ordered Si₂.₅Ge₀.₅Sb₄ (space group #9) was studied in GGA-PBEsol, where its mean bond length between the Sb site and its 3 nearest neighbours equals 2.657 Å.